Ho2Pt2O7 (Fd-3m) by r²SCAN -> bulk modulus 219 GPa
tetragonal SnGe₂O₆ (P4₂/mnm, #136), (101) face by r2SCAN+rVV10 -> ionization energy 8.22 eV
tetragonal AgZn₂InS₄ (I4̄2m, #121) by HSE06 -> net moment 0.00 μB/atom
Ag2GaAlS4 (I-4) by full matrix elements in PBEsol, on HSE06's bands -> electron mobility from full matrix elements 360 cm²/(V s)
monoclinic Li₂ZnF₄ (C2/m, #12), (100) face by r²SCAN -> ionization energy 8.17 eV
tetragonal NaAu₄In₂ (I4/mmm, #139) by anisotropic Eliashberg theory in r2SCAN -> superconducting temperature by anisotropic Eliashberg theory in r2SCAN 1.7 K
tetragonal Cs₂MgSnTe₄ (I4̄2m, #121) by r2SCAN+rVV10 -> bulk modulus 19 GPa
monoclinic RbO₃ (P2₁/c, #14) by r2SCAN+U -> energy of formation -0.78 eV/atom
tetragonal CoBe₄ (I4/m, #87), (210) face, no spin by r²SCAN -> surface energy 2.36 J/m2
hexagonal Ta₅Si₃N (P6₃/mcm, #193) by Ziman's formula (on r2SCAN's electron-phonon coupling, with PBEsol's spin-orbit correction) -> rise of the phonon-limited resistivity with temperature at 300 K in r2SCAN, with any correction for spin-orbit coupling 0.386 % per K
monoclinic TiTe₃ (P2₁/m, #11) by r2SCAN+D4 -> bulk modulus 32 GPa
trigonal SrIn₂Sn₂ (P3̄m1, #164) by r2SCAN+rVV10 -> width of the hyperbolic range of photon energy 0.00 eV, chroma C* 5, lightness L* 80, redness a* -3, yellowness b* -3, least plasma energy over polarisations 1.82 eV